Calculated properties

| Compound | Space group | System | Functional | Result |
|---|---|---|---|---|
| BiRhCo | Cmcm, orthorhombic | spin polarisation off | r2SCAN+rVV10 | density 12.33 g/cm³; cohesive energy 4.09 eV/atom; states at Fermi level 1.012 per eV per atom |
| La3FeTl | P63/mmc | - | r2SCAN meta-GGA | density 7.73 g/cm³; energy above competing phases 113 meV/atom; cohesive energy 3.85 eV/atom; states at Fermi level 0.58 per eV per atom |
| Co4Si3 | R-3c, rhombohedral | spin polarisation off | r2SCAN meta-GGA | density 6.99 g/cm³; cohesive energy 4.93 eV/atom; states at Fermi level 0.60 per eV per atom |
| W3O5 | Pnnm, orthorhombic | - | r2SCAN meta-GGA | density 10.51 g/cm³; energy above competing phases 79 meV/atom; cohesive energy 6.66 eV/atom |